AgBiTeO₆ in #163 by r2SCAN meta-GGA → shear modulus G 19.5 GPa, Young's modulus (Y) 54.0 GPa, Poisson's ratio 0.39, ρ 7.02 g/cm3, inverse volume compressibility 60.1 GPa, elastic anisotropy index Aᵁ 4.7